First-principles data

[HSE] tetragonal KBr2F11 (No. 140): calculated energy gap = 4.46 eV
[HSE] triclinic Tl2Ni(H2P2O7)2·2H2O (No. 2): calculated energy gap = 5.80 eV
[HSE] rhombohedral Ti2P3O12 (No. 167): calculated energy gap = 0.00 eV
[HSE] triclinic K3TiO3NH2 (No. 2): calculated energy gap = 5.30 eV